| crystal | space group | system | method | remark | E_vac − E_CBM [eV] | experiment |
|---|---|---|---|---|---|---|
| Cd₂SSe(112̄0) slab | R3m, No. 160 | 8.6 Å film | HSE06@PBE | - | 4.21 | - |
| periclase (MgO) | - | (110) surface plane, 6.0 Å film | PBE0@PBE | - | 2.08 | MgO (Fm-3m): electron affinity 1.2 eV |
| SnGeSeTe(112̄0) slab | R3m, No. 160 | 4.2 Å film | MS2 | - | 3.95 | - |
| α-GeTe(112̄0) slab | R3m, No. 160 | 10.4 Å film | revPBE+SOC | - | 4.07 | GeTe (R3m): electron affinity 4.2 eV (2e+20 carriers per cm³, from Al-Al2O3-GeTe junction, tunnelling) |
| BiSeCl(001) slab | Pnma, No. 62 | 7.5 Å film | GGA-PBEsol | - | 4.20 | - |
| SnO | Pmn2₁, No. 31 | 2D slab, 1 layer | optB88-vdW | - | 2.96 | SnO (P4/nmm): electron affinity 3.8 eV (printed film about 4 nm thick, UPS) |
| In₅Sb₄Bi(100) slab | Imm2, No. 44 | 4.7 Å film | GGA-PBEsol | - | 3.75 | - |
| Sn₂SSe | Amm2, No. 38 | 2D slab, 2 layers | HSE06@PBE | doubtful | 3.32 | - |
| ScCl3 | - | Br substituting for Cl in a sheet, 1 in 24 | GGA-PBE | - | 4.27 | - |
| MgCdO₂(110) slab | P4/mmm, No. 123 | 9.2 Å film | GGA-PBE | - | 3.83 | - |
| Mo2S3Se | Cm | sheet, 4 layers | PBE+D3(BJ) | doubtful | 5.33 | - |
| Mg₂SSe(112̄0) slab | R3m, No. 160 | 14.2 Å film | DFT-LDA | - | 3.59 | - |
| GaAl2P3 | Cc | (010) surface, 11.7 Å film | GGA-PBE | - | 4.39 | - |
| Ge₂Si₃C₃Sn₂(112̄0) slab | R3m, No. 160 | 3.6 Å film | GGA-PBE | - | 4.03 | - |
| SnGeBi₄Se₈ | Cm, No. 8 | 2D slab, 1 layer | HSEsol | doubtful | 5.78 | - |
| CdI2-type HfS₂ | - | 2D slab, 1 layer | HSE | - | 4.90 | - |